According to ωB97X-D3(BJ), the transition state of the gas-phase reaction CoCp(CO)2 + Si(CH3)(OSiH3)3 → Co(CH3)(CO)2 + Si(OSiH3)3(cyclo[CHCHCHCHCH]) (singlet path, step 2 of 2; second reactant: a molecular model of a methyl; surface modeled: a low-k organosilicate) has an imaginary frequency magnitude of 73 cm-1, a Co–Si distance for the extra bond between the two reactants of 2.23 Å, a Mayer bond order of the extra cobalt–silicon bond connecting the two reactant fragments of 0.62 and a net charge of the first reactant fragment from Hirshfeld population analysis of 0.18 e. According to ωB97X-D3(BJ), the transition state for gas-phase ligand exchange between TiBr4 and Al(CH3)3 to give Ti(CH3)Br3 and Al(CH3)2Br (singlet channel, step 1 out of 2) has an imaginary frequency magnitude of 80 cm-1 and a net charge of the first reactant fragment from Hirshfeld population analysis of 0.20 e. At the ωB97X-D3(BJ) level, the TS for gas-phase activation of NH3 by MoCl4 via oxidative addition to form MoH(NH2)Cl4 (S = 1 pathway) shows an imaginary frequency magnitude of 75 cm-1, a Cl–N distance for the extra bond between the two reactants of 2.34 Å, a Mayer bond order of the extra chlorine–nitrogen bond connecting the two reactant fragments of 0.39, a net charge of the first reactant fragment from Hirshfeld population analysis of 0.00 e and a net spin population on the first reactant fragment of 1.46. At the ωB97X-D3(BJ) level, the transition state of the gas-phase reaction Al(CH3CH(CH3)O)(CH3)2 + HOSiH2OSiH2OH → Al(OSiH2OSiH2OH)(CH3)2 + CH3CH(CH3)OH (singlet path; path: proton relay through the neighboring OH; second reactant: a molecular model of a pair of neighbouring silanols; surface modeled: silica) shows an imaginary frequency magnitude of 786 cm-1 and a net charge of the first reactant fragment from Hirshfeld population analysis of 0.03 e. At the ωB97X-D3(BJ) level, the transition state for gas-phase ligand exchange between SiF4 and AlH3 to give SiHF3 and AlH2F (on the singlet surface) shows an imaginary frequency magnitude of 108 cm-1, a Si–Al distance for the extra bond between the two reactants of 2.72 Å, a Mayer bond order of the extra silicon–aluminum bond connecting the two reactant fragments of 0.20 and a net charge of the first reactant fragment from Hirshfeld population analysis of -0.13 e. At the ωB97X-D3(BJ) level, the transition state of the gas-phase ligand exchange BBr3 + Al(CH3)3 → BBr2CH3 + Al(CH3)2Br (singlet path) shows an imaginary frequency magnitude of 283 cm-1 and a net charge of the first reactant fragment from Hirshfeld population analysis of 0.14 e. According to ωB97X-D3(BJ), the TS for gas-phase activation of SiH2Cl2 by Ru(CH2CHCHCH2)(CO)2 via oxidative addition to form Ru(CH2CHCHCH2)(SiH2Cl)Cl(CO)2 (on the singlet surface) has an imaginary frequency magnitude of 107 cm-1 and a net charge of the first reactant fragment from Hirshfeld population analysis of 0.14 e. According to ωB97X-D3(BJ), the transition state of the gas-phase ligand exchange Pt(acac)2 + SiH2Cl2 → Pt(acac)Cl + SiH2ClOC(CH3)(CHC(CH3)(O)) (singlet path, step 2 of 2; acac: acetylacetonate) has an imaginary frequency magnitude of 98 cm-1 and a net charge of the first reactant fragment from Hirshfeld population analysis of 0.22 e. According to ωB97X-D3(BJ), the transition state of the gas-phase abstraction Pt(CH3)3Cp + H → Pt(CH2)(CH3)2Cp + H2 (doublet path) has an imaginary frequency magnitude of 1453 cm-1, a net charge of the first reactant fragment from Hirshfeld population analysis of 0.06 e and a net spin population on the first reactant fragment of 0.59. According to ωB97X-D3(BJ), the transition state of the gas-phase reaction Ru(cyclo[CHCHCHCHN])(EtCp) + SiH(NH2)3 → RuH(cyclo[CHCHCHCHN]) + Si(NH2)3(cyclo[C(CH2CH3)CHCHCHCH]) (singlet path; second reactant: a molecular model of a hydride on nitride; surface modeled: silicon nitride) (remark: another of the model's groups binds in the highest saddle, which may lie too low) has an imaginary frequency magnitude of 228 cm-1, a Ru–Si distance for the extra bond between the two reactants of 2.51 Å, a Mayer bond order of the extra ruthenium–silicon bond connecting the two reactant fragments of 0.38, a Ru–N distance for the extra bond between the two reactants of 2.15 Å, a Mayer bond order of the extra ruthenium–nitrogen bond connecting the two reactant fragments of 0.43 and a net charge of the first reactant fragment from Hirshfeld population analysis of -0.04 e. At the ωB97X-D3(BJ) level, the TS of the protolysis TiCl4(g) + CH3CH(CH3)OH(g) → Ti(CH3CH(CH3)O)Cl3(g) + HCl(g) (on the singlet surface) shows an imaginary frequency magnitude of 866 cm-1 and a net charge of the first reactant fragment from Hirshfeld population analysis of -0.13 e. According to ωB97X-D3(BJ), the transition state of the gas-phase silylation Al(CH3)2Cl + SiH2Cl2 → Al(SiHCl2)(CH3)Cl + CH4 (singlet path) has an imaginary frequency magnitude of 1382 cm-1, an Al–H distance for the extra bond between the two reactants of 1.65 Å, a Mayer bond order of the extra aluminum–hydrogen bond connecting the two reactant fragments of 0.29 and a net charge of the first reactant fragment from Hirshfeld population analysis of 0.04 e.